* α-cristobalite SiO2(101) with 4.9 single silanols per nm², reaction O-H* + TiCp(NMe2)3 → O-Ti(C5H5)(NMe2)2* + HNMe2 (first ligand exchange), 1.63 nm² cell: r2SCAN+rVV10 (remark: this method missed its lab check on barriers; a barrierless path may exist; a higher saddle may lie on the way; includes a rearrangement after desorption; the saddle covers only a later part of the step) overall barrier (largest rise from any state to a later one, desorption included) 0.25 eV
* inward diffusion of P at the Rh(111) surface, 1.8 P atoms/nm², from its most stable site on the surface to that 2.15 to 4.3 Å deep: BEEF-vdW on rescaled rev-vdW-DF2 geometries (remark: not checked against measurements; the saddle leads to a state with a displaced host atom) overall barrier (without zero-point energy) 3.27 eV
* outward diffusion of F at the Al-terminated NiAl(100) surface, 1.5 F atoms/nm², from its most stable site up to 2.15 Å deep to that on the surface: RPBE on rescaled rev-vdW-DF2 geometries (remark: not checked against measurements) overall barrier (without zero-point energy) 0.57 eV
* inward diffusion of N at the Si/Ti-terminated Ti5Si3(0001) surface, 2.1 N atoms/nm², from its most stable site up to 2.15 Å deep to that 2.15 to 4.3 Å deep: RPBE on rescaled rev-vdW-DF2 geometries (remark: not checked against measurements) overall barrier (without zero-point energy) 3.18 eV
* Ru(10-10) + 1.1 F nm⁻² (terrace), etch step *RuO + *F → RuOF(g) (the Ru is an adatom, and takes F from the terrace), cell area 0.92 nm²: RPBE//r2SCAN+rVV10 (remark: not checked against measurements; its electronic state is in doubt; r2SCAN+rVV10's magnetism here may be an artefact; the open-shell product is less sure) overall barrier (largest rise from any state to a later one, desorption included) 4.69 eV
* LaF3(0001), ligand transfer F* + SiFCl3 → Cl* + SiF2Cl2, which hands Cl to a top La atom (originally bonded to 9 F), 1.33 nm² cell: r2SCAN+rVV10 (remark: this method missed its lab check on barriers; a lower path may exist; a more strongly bound state lies off this path; other bonds change too) overall barrier (largest rise from any state to a later one, desorption included) 0.48 eV
* outward diffusion of C at the W(100) surface, 1.2 C atoms/nm², from its most stable site up to 2.15 Å deep to that on the surface: r2SCAN+rVV10 on rescaled rev-vdW-DF2 geometries (remark: the same calculation in rev-vdW-DF2 missed its lab check) overall barrier (without zero-point energy) 0.72 eV
* fluorinated β-Ga2O3(010), θ(F) = 11.6 nm⁻², ligand transfer F* + Hhfac → hfac* + HF, which hands hfac to a top Ga atom (originally bonded to 3 F and 2 O), cell area 1.37 nm²: RPBE//r2SCAN+rVV10 (remark: r2SCAN+rVV10 missed its lab check on barriers; a lower path may exist; a more strongly bound state lies off this path; the surface is metastable, as it has a lower form) overall barrier (largest rise from any state to a later one, desorption included) 0.98 eV
* HfO2(-111) (monoclinic, chlorinated surface, 9.2 Cl/nm²), ligand transfer Cl* + HI → I* + HCl, which hands I to a top Hf atom (originally bonded to 4 O and 3 Cl), cell area 1.31 nm²: rev-vdW-DF2//r2SCAN+rVV10 (remark: r2SCAN+rVV10 missed its lab check on barriers; a lower path may exist; includes the strain of a crowded layer; the product has a lower form; the saddle may be that of another motion) overall barrier (largest rise from any state to a later one, desorption included) 1.75 eV
* (-111) surface of monoclinic ZrO2, hydroxylated with 4.5 bridging OH per nm², reaction O-H* + Sn(NMe2)4 → O-Sn(NMe2)3* + HNMe2 (first ligand exchange), simulation cell of area 1.33 nm²: rev-vdW-DF2//r2SCAN+rVV10 (remark: r2SCAN+rVV10 missed its lab check on barriers; the path ends above the lowest product, and the step's own rise may be far lower) overall barrier (largest rise from any state to a later one, desorption included) 0.45 eV
* B out-diffusion at the Al-terminated (110) face of γ-TiAl, indices of the four-atom cell, 1.5 B atoms/nm², from its most stable site up to 2.15 Å deep to that on the surface: rev-vdW-DF2 (remark: not checked against measurements) overall barrier (without zero-point energy) 1.73 eV, zero-point correction to the barrier -0.04 eV, rate prefactor (300 °C) 1e+13 s⁻¹
* α-AlF3(01-12) decorated with a single added AlF3 unit, ligand transfer F* + TiCl4 → Cl* + TiFCl3, which hands Cl to the added Al atom (originally bonded to 5 F; already with 2 Cl in place of as many F), cell area 1.92 nm²: rev-vdW-DF2//r2SCAN+rVV10 (remark: r2SCAN+rVV10 missed its lab check on barriers; a higher saddle may lie on the way; a lower path may exist; other bonds change too; the barrier may be largely the molecule's release from another site; the product has a lower form) overall barrier (largest rise from any state to a later one, desorption included) 2.08 eV
* GaF3(01-12) with one added GaF3 unit, ligand transfer F* + Hacac → acac* + HF, which hands acac to the added Ga atom (originally bonded to 6 F), 2.01 nm² cell: ωB97M-V//r2SCAN+rVV10 (remark: r2SCAN+rVV10 missed its lab check on barriers; a bond has opened before the start, over an unknown barrier; a higher saddle may lie on the way; the barrier may be largely the molecule's release from another site; the product has a lower form) overall barrier (largest rise from any state to a later one, desorption included) 1.56 eV
* Al2O3(1-102) (α phase, clean surface), etch step *Al + *OH + HF(g) → *Al-F + H2O(g) (HF turning OH into H2O; once the site has reacted with 1 HF), in-plane cell area of 1.22 nm²: r2SCAN+rVV10 (remark: not checked against measurements; a better way to the gas may need less; a lower path may exist) overall barrier (largest rise from any state to a later one, desorption included) 3.43 eV
* H penetration into hexagonal MoSi2 through its Si-terminated (10-11) surface, most weakly bound H adatom at a coverage of 9.8 atoms/nm² (7 per cell), the rest remaining adsorbed, from its most stable surface site to its most stable subsurface site within 2.15 Å of the surface: rev-vdW-DF2 (remark: not checked against measurements) overall barrier (without zero-point energy) 1.30 eV, zero-point correction to the barrier -0.01 eV, rate prefactor (300 °C) 6.8e+12 s⁻¹
* phosphorus outdiffusion at the palladium (111) surface, phosphorus at 1.7 atoms/nm², resurfacing from the most favorable site at most 2.15 Å deep to the most favorable surface site: rev-vdW-DF2 (remark: not checked against measurements) overall barrier (without zero-point energy) 1.19 eV, zero-point correction to the barrier -0.03 eV, rate prefactor (300 °C) 8.9e+12 s⁻¹
* upward diffusion of subsurface oxygen at the Si/Ti-terminated (210) facet of TiSi, axes b < c < a, the most weakly bound atom of an adsorbed layer of 10.3 O atoms/nm² (10 per cell), with the others left on the surface, from its most stable site up to 2.15 Å deep to that on the surface: BEEF-vdW on rescaled rev-vdW-DF2 geometries (remark: not checked against measurements) overall barrier (without zero-point energy) 0.93 eV
* GaN(10-10) surface passivated with one fluorine atom on every top-layer gallium and one hydrogen atom on every top-layer nitrogen, etch step *GaF + *NH + HF(g) + HF(g) → *GaF-F + *NH-H + HF(g) (HF splitting its H-F bond over GaF and NH, with a second HF as the proton's relay), in-plane cell area of 0.99 nm²: RPBE//r2SCAN+rVV10 (remark: not checked against measurements; a better way to the gas may need less; a higher saddle may lie on the way; a lower path may exist; the saddle covers only a later part of the step) overall barrier (largest rise from any state to a later one, desorption included) 2.42 eV
* otherwise H-passivated Ge(001)-2×1 surface, reaction GeCl3* + H* → GeCl2* + HCl(g) (elimination from an adsorbed fragment; the group's Cl leaves with the other site's H) at neighbouring atoms of two dimers in one row (Ge-GeCl3 and Ge-H), surface supercell of 2.56 nm²: HSE06-D3(BJ)//r2SCAN+rVV10 (remark: not checked against measurements; the path ends above the lowest product, and the step's own rise may be far lower; the path's product lies well above the lowest) overall barrier (largest rise from any state to a later one, desorption included) 2.37 eV
* outward migration of atomic nitrogen at the aluminum-terminated (110) surface of Al3Ta, N coverage 4.3 nm⁻² (3 per cell), least strongly bound atom, lowest-energy site at depth 2.15–5 Å → lowest-energy subsurface site at depth ≤ 2.15 Å, others stay on the surface: r2SCAN+rVV10 on rescaled rev-vdW-DF2 geometries (remark: not checked against measurements) overall barrier (without zero-point energy) 0.80 eV
* hydroxyl-terminated hexagonal La2O3(0001) with a surface OH density of 10.0 nm⁻², reaction O-H* + O-Ta(NMe2)4* → (O)2Ta(NMe2)3* + HNMe2 (later ligand exchange; following O-H* + Ta(NMe2)5 → O-Ta(NMe2)4* + HNMe2; the grafted Ta is bonded to one O of the surface), surface supercell of 1.20 nm²: ωB97M-V//r2SCAN+rVV10 (remark: r2SCAN+rVV10 missed its lab check on barriers; the path ends above the lowest product, and the step's own rise may be far lower) overall barrier (largest rise from any state to a later one, desorption included) 1.33 eV
* inward migration of atomic sulfur at the (110) surface of niobium, 1.6 S atoms/nm², from the lowest-energy site within 2.15 Å below the surface to the lowest-energy site at a depth of 2.15–4.3 Å: BEEF-vdW on rescaled rev-vdW-DF2 geometries (remark: not checked against measurements; a host atom moved far off its site) overall barrier (without zero-point energy) 1.85 eV
* hydroxylated bixbyite In2O3(111) surface with a bridging OH density of 3.4 nm⁻², reaction O-H* + O-In(NMe2)2* → (O)2In(NMe2)* + HNMe2 (later ligand exchange; following O-H* + In(NMe2)3 → O-In(NMe2)2* + HNMe2; the grafted In is bonded to two O of the surface), surface supercell of 1.78 nm²: HSE06-D3(BJ)//r2SCAN+rVV10 (remark: r2SCAN+rVV10 missed its lab check on barriers; other bonds change too; the path ends above the lowest product, and the step's own rise may be far lower) overall barrier (largest rise from any state to a later one, desorption included) 2.30 eV
* outward diffusion of O at the Si-terminated C49-TiSi2(021) surface, axes a < c < b, the most weakly bound atom of an adsorbed layer of 4.9 O atoms/nm² (4 per cell), with the others left on the surface, from its most stable site up to 2.37 Å deep to that on the surface: r2SCAN+rVV10 on rescaled rev-vdW-DF2 geometries (remark: not checked against measurements; the real surface would probably be partly covered by its own adatoms) overall barrier (without zero-point energy) 0.29 eV
* S in-diffusion at Sc-terminated ScSi(010), setting with b > a > c, 1.7 S per nm², inward path from the most stable surface site to the most stable site up to 2.15 Å deep: rev-vdW-DF2 (remark: not checked against measurements; run without spin, though it may be magnetic; a whole plane shifted sideways, so it may depend on the slab's size; a lower route may have been missed; the saddle leads to a state with a displaced host atom) overall barrier (without zero-point energy) 3.80 eV, zero-point correction to the barrier 0.01 eV, rate prefactor (300 °C) 8.7e+11 s⁻¹
* NiCl2 surface with (10-14) orientation, ligand transfer Cl* + SiI(CH3)3 → I* + SiCl(CH3)3, which hands I to a top Ni atom (originally bonded to 5 Cl), cell area 1.44 nm²: RPBE//r2SCAN+rVV10 (remark: r2SCAN+rVV10 missed its lab check on barriers; includes a rearrangement after desorption) overall barrier (largest rise from any state to a later one, desorption included) 1.33 eV
* outward diffusion of fluorine at the Ni-terminated δ-Ni2Si(100) surface, b shortest, c longest (b < a < c), F layer of 9.6 nm⁻², 5 per cell, least tightly bound atom from its most stable site at depth ≤ 2.15 Å to its most stable site on the surface, with the others still on the surface: BEEF-vdW on rescaled rev-vdW-DF2 geometries (remark: not checked against measurements; the layer reconstructs the surface, and other reconstructions may be lower; a whole plane shifted sideways, so it may depend on the slab's size; the saddle leads to a state with another adatom moved) overall barrier (without zero-point energy) 0.21 eV
* N out-diffusion at the Al-terminated θ-CuAl2(001) surface, N coverage 5.5 nm⁻² (4 per cell), least strongly bound atom, lowest-energy site at depth 2.15–5 Å → lowest-energy subsurface site at depth ≤ 2.15 Å, others stay on the surface: r2SCAN+rVV10 on rescaled rev-vdW-DF2 geometries (remark: not checked against measurements) overall barrier (without zero-point energy) 1.15 eV
* inward migration of atomic hydrogen at the (100) surface of molybdenum, most weakly bound H adatom at a coverage of 10.1 atoms/nm² (8 per cell), the rest remaining adsorbed, from its most stable surface site to its most stable subsurface site within 2.15 Å of the surface: RPBE on rescaled rev-vdW-DF2 geometries (remark: not checked against measurements; the saddle leads to a state with another adatom moved) overall barrier (without zero-point energy) 0.83 eV
* inward migration of atomic nitrogen at the (0001) surface of titanium, 1.9 N atoms/nm², from the lowest-energy site within 2.15 Å below the surface to the lowest-energy site at a depth of 2.15–4.3 Å: rev-vdW-DF2 (remark: this method missed its lab check; magnetic, but relaxed without spin) overall barrier (without zero-point energy) 1.59 eV, zero-point correction to the barrier -0.04 eV, rate prefactor (300 °C) 1e+13 s⁻¹
* B outdiffusion at Ir(211) (stepped surface), 1.4 B/nm², most stable site at 2.15–4.3 Å depth → most stable site at depth ≤ 2.15 Å: rev-vdW-DF2 (remark: not checked against measurements) overall barrier (without zero-point energy) 1.72 eV, zero-point correction to the barrier -0.05 eV, rate prefactor (300 °C) 1.1e+13 s⁻¹
* inward diffusion of H at the TiN(100) surface, 1.4 H atoms/nm², from the lowest-energy site within 2.15 Å below the surface to the lowest-energy site at a depth of 2.15–4.3 Å: BEEF-vdW on rescaled rev-vdW-DF2 geometries (remark: not checked against measurements) overall barrier (without zero-point energy) 1.04 eV